Simulation summary

Formula  Case  Functional  Remark  Energy of the pre-reaction complex relative to the gas-phase molecule and the bare glass [eV]
amorphous hydrogenated silicon carbonitride (a-SiCN:H) containing 39 at.% hydrogen (Si₃₆N₂₂C₂₈H₅₄ model)  reaction Si-N + H2O → Si-OH + H-N of one molecule with one Si-N bond, at one 1.77 Å bond picked for a low transition state, with the attacked Si bonded to 2 N and 2 C, and the leaving N to 1 H and 2 Si at angles of 116° and 118° to the bond  r2SCAN+rVV10  not checked against measurements; the glass is a bond-switching model  -0.44
H-free a-SiO_xC_y with 9 at.% C (cell composition Si₄₂C₁₀O₆₄)  reaction Si-C + H2 → Si-H + H-C of one molecule with one Si-C bond, at one 1.89 Å bond picked as typical, with the attacked Si bonded to 3 O and 1 C, and the leaving C to 4 Si at angles of 107°, 114° and 117° to the bond  r2SCAN on r2SCAN+rVV10 geometries  not checked against measurements; the glass is a bond-switching model  -0.04
vitreous Si₂N₂O  reaction Si-O + H2O → Si-OH + H-O of one molecule with one Si-O bond, at one 1.63 Å bond picked for a low transition state, with the attacked Si bonded to 3 O and 1 N, and the leaving O to 2 Si at an angle of 122° to the bond  r2SCAN+rVV10  not checked against measurements; a learned potential made the glass  -0.70
Si₂₈B₆P₄O₇₅ model of BPSG with three B and two P for every 14 Si  reaction P=O + HF → P(F)-OH of one molecule with one P=O bond, at one 1.46 Å bond picked for a low transition state and for a low product, with the attacked P bonded to 4 O, and the double bond's O to 1 P  r2SCAN on r2SCAN+rVV10 geometries  not checked against measurements; the glass is a bond-switching model  -0.39
amorphous SiO2  reaction Si-O + H2O → Si-OH + H-O of one molecule with one Si-O bond, at one 1.63 Å bond picked as typical, with the attacked Si bonded to 4 O, and the leaving O to 2 Si at an angle of 126° to the bond  PBE0-D3(BJ) on r2SCAN+rVV10 geometries  not checked against measurements; a learned potential made the glass  -0.37
amorphous SiN:H containing 20 at.% hydrogen (modeled as Si₄₄N₆₂H₂₆)  reaction Si-N + NH3 → Si-NH2 + H-N of one molecule with one Si-N bond, at one 1.75 Å bond picked as typical, with the attacked Si bonded to 4 N, and the leaving N to 3 Si at angles of 116° and 125° to the bond  PBE0-D3(BJ) on r2SCAN+rVV10 geometries  not checked against measurements; the glass is a bond-switching model  -0.31
amorphous Si:H at 10 at.% H concentration (cell composition H₁₂Si₁₀₈)  reaction Si-H + H2 → Si-H + H2 of one molecule with one Si-H bond, at one 1.49 Å bond picked as typical, with the attacked Si bonded to 1 H and 3 Si, and the leaving H to 1 Si  PBE0-D3(BJ) on r2SCAN+rVV10 geometries  not checked against measurements; a learned potential made the glass; some cells of the glass have a lower form  0.09
porous low-k organosilicate glass (SiCOH) with two methyl groups per three Si atoms (simulated as Si₂₇C₁₈O₄₅H₅₄)  reaction Si-O + HCl → Si-Cl + H-O of one molecule with one Si-O bond, at one 1.62 Å bond picked as typical, with the attacked Si bonded to 3 O and 1 C, and the leaving O to 2 Si at an angle of 150° to the bond  rev-vdW-DF2 on r2SCAN+rVV10 geometries  not checked against measurements; the glass is a bond-switching model  -0.41
OH-containing amorphous SiO₂ (OH/Si molar ratio 1/6, cell composition Si₃₆O₇₅H₆)  reaction Si-OH + H2 → Si-H + H2O of one molecule with one Si-OH bond, at one 1.61 Å bond picked as typical, with the attacked Si bonded to 4 O, and the leaving O to 1 H and 1 Si at an angle of 127° to the bond  rev-vdW-DF2 on r2SCAN+rVV10 geometries  not checked against measurements; the glass is a bond-switching model  -0.12
amorphous SiBCN with 8 at.% H (Si₂₈B₂₄N₅₄C₈H₁₀ model)  reaction B-N + NH3 → B-NH2 + H-N of one molecule with one B-N bond, at one 1.51 Å bond picked for a low product, with the attacked B bonded to 3 N, and the leaving N to 1 B and 2 Si at angles of 96° and 105° to the bond  r2SCAN+rVV10  not checked against measurements; the glass is a bond-switching model; this glass's gap and easiest reactions may be those of defects  -0.66
FSG dielectric (SiOF) with [F] = 7 at.% (Si₃₆F₈O₆₈)  reaction Si-O + NH3 → Si-NH2 + H-O of one molecule with one Si-O bond, at one 1.63 Å bond picked for a low transition state and for a low product, with the attacked Si bonded to 4 O, and the leaving O to 2 Si at an angle of 123° to the bond  rev-vdW-DF2 on r2SCAN+rVV10 geometries  not checked against measurements; the glass is a bond-switching model; other bonds change too  -0.44
amorphous hydrogenated silicon carbonitride (a-SiCN:H) containing 21 at.% hydrogen (Si₄₆N₃₂C₂₆H₂₈ model)  reaction Si-H + NH3 → Si-NH2 + H2 of one molecule with one Si-H bond, at one 1.49 Å bond picked for a low transition state, with the attacked Si bonded to 1 H and 3 N, and the leaving H to 1 Si  PBE0-D3(BJ) on r2SCAN+rVV10 geometries  not checked against measurements; the glass is a bond-switching model; this glass's gap and easiest reactions may be those of defects  -0.54